At the HSE06 hybrid DFT level, a two-dimensional crystal of Sc4Se3Te3 shows an ionization energy of 5.97 eV.

According to GGA-PBE, a Ge-for-B substitution (GeB) in calcite-type scandium orthoborate (1 of 8 replaced) has a substitution energy of 4.69 eV.

At the GGA-PBEsol level, the (11-20) trigonal AlInNSb surface (P3m1) (7.9 Å slab) (remark: doubtful: it includes the strain energy of another functional's geometry) shows a surface energy of 0.23 J/m2.

At the GGA-PBE level, orthorhombic tungsten niobium vanadium oxide (W2NbVO8) (Cmm2) shows a volume of 11.2 Å³/atom.

At the GGA-PBE level, orthorhombic molybdenum tungsten oxide (MoW2O9) (Cmmm) shows a volume of 15.3 Å³/atom.

According to r2SCAN+rVV10, the (001) rutile-type molybdenum(IV) oxide surface (4.0 Å slab) has a density of states within about 0.2 eV of the Fermi level of 0.261 states/eV per atom.

According to PBE+D3(BJ), a neutral Li interstitial in SnPtSSe3 (P3m1) (24-atom cell, from the pure elements) has a defect formation energy of -1.46 eV.

According to GGA-PBEsol, monoclinic Cs2FGaH5Li (Cm) has an energy of formation of -0.69 eV/atom.

According to GGA-PBE, the (111) metallic silver surface (9.6 Å slab) has a surface energy of 0.75 J/m2. As measured, Ag (Fm-3m) has a mean surface energy of 1.14 J/m² (crystal-vapour).

At the r2SCAN meta-GGA level, TaVO5 (P21/m) shows a calculated band gap of 1.85 eV.

According to GGA-PBEsol, the (11-20) CuPt-type AsGa2Sb surface (4.2 Å slab) has an ionization energy of 5.06 eV.

According to PET-OMAD-S (machine-learned potential), monoclinic gallium aluminum nitride (GaAlN2) (Cm) has an energy of formation of -1.05 eV/atom.